DFT results

compound & space group & case & method & remark & minimum optical phonon frequency ω_min at the Γ point (imaginary modes negative) [cm⁻¹] \\
\hline
β-Sn & I41/amd & +2% biaxial strain in the (110) plane & hybrid DFT (HSE06) & - & 47.66 \\
CaCuLaNi & No. 38 & uniaxial strain ∥ [001]: -4.5% & PET-OMAD-S (machine-learned potential) & doubtful: it relaxed to a cell whose proportions differ from the given one's by over 8% & 111.8 \\